Computed values

ordered FeGe0.5Si0.5 [P4/mmm], interstitial hydrogen atom
functional: r²SCAN
binding energy of one added H atom: -1.52 eV
volume that one added H atom takes up: 10.2 Å³
change of the cell's net moment with one H atom added: 0.15 μB

HfZr2C3 [P-3m1], interstitial H
functional: r²SCAN
binding energy of one added H atom: -0.60 eV
volume that one added H atom takes up: 2.7 Å³
change of the cell's net moment with one H atom added: 0.00 μB

Mg2RhSi2 [C2/m], interstitial hydrogen atom
functional: r²SCAN
binding energy of one added H atom: -0.24 eV
volume that one added H atom takes up: 2.7 Å³
change of the cell's net moment with one H atom added: 0.00 μB

Fe2CoSn3 [Cmmm], interstitial hydrogen atom
functional: r²SCAN
binding energy of one added H atom: 0.09 eV
volume that one added H atom takes up: 0.0 Å³
change of the cell's net moment with one H atom added: -0.43 μB
net moment lost on adding one H atom: 0.43 μB

Sr2Fe2OSe2F2 [I4/mmm], interstitial hydrogen atom
functional: r²SCAN
binding energy of one added H atom: -1.04 eV
volume that one added H atom takes up: 11.1 Å³
change of the cell's net moment with one H atom added: 1 μB

Pt2Ge3 [Pnma], interstitial hydrogen atom
functional: r²SCAN
binding energy of one added H atom: -0.52 eV
volume that one added H atom takes up: 2.5 Å³
change of the cell's net moment with one H atom added: 0.00 μB

ZrNbC2 [R-3m], interstitial hydrogen atom
functional: r²SCAN
binding energy of one added H atom: -1.34 eV
volume that one added H atom takes up: 2.8 Å³
change of the cell's net moment with one H atom added: 0.00 μB

ordered Mg0.75Zn0.25Te [P-43m], interstitial hydrogen atom
functional: r2SCAN+rVV10
binding energy of one added H atom: -1.84 eV
volume that one added H atom takes up: 1.5 Å³
change of the cell's net moment with one H atom added: 1 μB

Co14Al [P42/mnm], interstitial H
functional: r²SCAN
binding energy of one added H atom: -0.44 eV
volume that one added H atom takes up: 2.4 Å³
change of the cell's net moment with one H atom added: -0.51 μB
net moment lost on adding one H atom: 0.51 μB

GaTi3N2 [P63/mmc], interstitial hydrogen atom
functional: r²SCAN
binding energy of one added H atom: -0.25 eV
volume that one added H atom takes up: 0.5 Å³
change of the cell's net moment with one H atom added: 0.00 μB

MoCrBe4 [P-3m1], interstitial H
functional: r²SCAN
binding energy of one added H atom: -0.55 eV
volume that one added H atom takes up: 1.9 Å³
change of the cell's net moment with one H atom added: 0.19 μB

ordered Hf0.5Zr0.5O2 [P21/c], interstitial hydrogen atom
functional: r²SCAN
remark: may include the filling of a band
binding energy of one added H atom: -2.29 eV

BiIn3Te2 [I4/mmm], interstitial hydrogen atom
functional: r2SCAN+rVV10
binding energy of one added H atom: -0.85 eV
volume that one added H atom takes up: 10.7 Å³
change of the cell's net moment with one H atom added: 0.00 μB

Sc3SeS2 [Immm], interstitial hydrogen atom
functional: r²SCAN
binding energy of one added H atom: -0.45 eV
volume that one added H atom takes up: 7.8 Å³
change of the cell's net moment with one H atom added: 0.00 μB

Ni5B2 [C2/c], interstitial H
functional: r²SCAN
binding energy of one added H atom: -0.03 eV
volume that one added H atom takes up: 1.8 Å³
change of the cell's net moment with one H atom added: 0.00 μB

Mg3HfCu8 [P3m1], interstitial hydrogen atom
functional: revTPSS
remark: in a cell of 12 atoms
binding energy of one added H atom: -0.25 eV
volume that one added H atom takes up: 2.5 Å³

HfAl4C4 [P-3m1], interstitial hydrogen atom
functional: revTPSS
binding energy of one added H atom: -0.12 eV
volume that one added H atom takes up: 1.5 Å³
change of the cell's net moment with one H atom added: 0.00 μB

Sr2Pt4Si2As [I-4m2], interstitial H
functional: r²SCAN
binding energy of one added H atom: -0.30 eV
volume that one added H atom takes up: 14.3 Å³

Zr3Ge [P42/n], interstitial hydrogen atom
functional: LDA
binding energy of one added H atom: 1.20 eV
volume that one added H atom takes up: 2.1 Å³
change of the cell's net moment with one H atom added: 0.00 μB

La12Ni6Ag [Im-3], interstitial hydrogen atom
functional: r²SCAN
binding energy of one added H atom: 0.90 eV
volume that one added H atom takes up: 3.0 Å³
change of the cell's net moment with one H atom added: 0.00 μB

Rh2Si [I4/mcm], interstitial hydrogen atom
functional: r²SCAN
binding energy of one added H atom: -0.02 eV
volume that one added H atom takes up: 2.8 Å³
change of the cell's net moment with one H atom added: 0.00 μB

ordered ZnTe0.25Se0.75 [R3m], interstitial hydrogen atom
functional: r2SCAN+rVV10
binding energy of one added H atom: -2.05 eV
volume that one added H atom takes up: 13.2 Å³
change of the cell's net moment with one H atom added: 1 μB

ordered TiGe0.5Si0.5 [P21/m], interstitial hydrogen atom
functional: r²SCAN
binding energy of one added H atom: -0.16 eV
volume that one added H atom takes up: 1.3 Å³
change of the cell's net moment with one H atom added: 0.00 μB

ErCuAs2 [P4/nmm], interstitial hydrogen atom
functional: r²SCAN
remark: 4f moments left out
binding energy of one added H atom: -0.96 eV
volume that one added H atom takes up: 3.6 Å³
change of the cell's net moment with one H atom added: 0.00 μB

Mo2Si [I4/mcm], interstitial H
functional: r²SCAN
binding energy of one added H atom: 0.09 eV
volume that one added H atom takes up: 2.4 Å³
change of the cell's net moment with one H atom added: 0.00 μB

FeGa3 [P42/mnm], interstitial hydrogen atom
functional: r²SCAN
binding energy of one added H atom: -0.44 eV
volume that one added H atom takes up: 5.1 Å³
change of the cell's net moment with one H atom added: 1 μB

ε-Cu3Sn [Pmmn], interstitial hydrogen atom
functional: r²SCAN
binding energy of one added H atom: -0.79 eV
volume that one added H atom takes up: 4.1 Å³
change of the cell's net moment with one H atom added: 0.00 μB

MoNi4 [I4/m], interstitial H
functional: r²SCAN
remark: in a cell of 15 atoms
binding energy of one added H atom: 0.00 eV
volume that one added H atom takes up: 2.1 Å³

CaBi2 [Cmcm], interstitial hydrogen atom
functional: r2SCAN+rVV10
binding energy of one added H atom: -0.65 eV
volume that one added H atom takes up: 5.8 Å³
change of the cell's net moment with one H atom added: 0.00 μB

CaMg4Au2 [P42/mnm], interstitial hydrogen atom
functional: r²SCAN
binding energy of one added H atom: -0.06 eV
volume that one added H atom takes up: 2.5 Å³
change of the cell's net moment with one H atom added: 0.00 μB

La3Co2Ga3 [Cmcm], interstitial hydrogen atom
functional: r²SCAN
binding energy of one added H atom: 0.54 eV
volume that one added H atom takes up: 10.6 Å³
change of the cell's net moment with one H atom added: 0.01 μB

TaW [Cmmm], interstitial hydrogen atom
functional: r²SCAN
binding energy of one added H atom: 0.06 eV
volume that one added H atom takes up: 3.1 Å³
change of the cell's net moment with one H atom added: 0.00 μB